Calculated properties

compound, symmetry, case, method, remark, result
Cu2ZrTe3, P21/m, -, r2SCAN+D3(BJ), -, formation enthalpy -0.56 eV per atom
trigonal MoNb₅, P3̄m1, -, DFT-PBEsol, -, bulk modulus B_0 196 GPa
SiGe, P-6m2, +1.5% biaxial strain in the (10-10) plane, GLLB-SC, -, direction-averaged hole mass m_h (harmonic mean) 0.185 mₑ
trigonal Ge₅SnS₅Se, P3m1, under 3 GPa, DFT (LDA), -, calculated electronic band gap 0.00 eV
FeZn6Ga6, C2/m, -, DFT-r2SCAN, -, density 7.184 g/cm3; average nearest-neighbor distance 2.626 Å; unit-cell edge length a 10.31 Å; unit cell dimension b 7.421 Å; unit cell dimension c 7.072 Å; conventional unit-cell parameter β 132.3 deg
monoclinic Cu₃Ag, C2/m, (001)-plane biaxial strain: +1.2%, PET-MAD-S 1.6 (machine-learned potential), -, volume 13.1 Å³ per atom
orthorhombic TiSe₃, Cmcm, (010)-plane biaxial strain: +2.4%, DFT-r2SCAN, doubtful: the gap is so narrow that the bands may be crossed or inverted, calculated electronic band gap 0.12 eV
rhombohedral Cd₂PCl, R3m, -, DFT-PBEsol, -, formation enthalpy -0.34 eV per atom
rhombohedral Al₄GaPAs₄, R3m, +3.38% [11̄00]/[112̄0] shear strain, DFT-PBEsol, -, calculated electronic band gap 0.96 eV
MgCd3Zn2S6, P3m1, "-3% biaxial strain in the (11-20) plane, other dimensions held", DFT-HSE06, -, "calculated direct gap E_g,dir 2.628 eV; direction-averaged hole mass m_h (harmonic mean) 0.610 mₑ; average in-plane stress (σ_xx + σ_yy)/2 (tensile > 0) -4.871 GPa"
orthorhombic SrBa₃O₄, Amm2, -, DFT-HSE06, -, "calculated direct gap E_g,dir 3.305 eV; direction-averaged hole mass m_h (harmonic mean) 1.923 mₑ"
rhombohedral IrCo₃Ti₂, R3̄m, -, PBEsol+SOC, -, "near-Fermi-level density of states (DOS, window half-width ≈ 0.2 eV) 1.406 states/eV per atom"
rhombohedral CuAg₇, R3̄m, "ε_biax = -3% in the (0001) plane, all other strains zero", PET-OMat-S (machine-learned potential), -, E_strain 22.45 meV per atom; average in-plane stress (σ_xx + σ_yy)/2 (tensile > 0) -7.763 GPa
rhombohedral Cd₆S₅Te, R3, -, PET-OMat-S (machine-learned potential), -, frequency of the lowest Γ-point optical mode (negative values denote imaginary frequencies) 38.82 cm^-1
hexagonal ZrClI₃, P6₃mc, -, rev-vdW-DF2, doubtful: two programs disagree under rev-vdW-DF2, volume 44.5 Å³ per atom
orthorhombic Fe₃NiO₆, Cmmm, -, DFT-r2SCAN, -, total magnetic moment per atom 0.52 μ_B/atom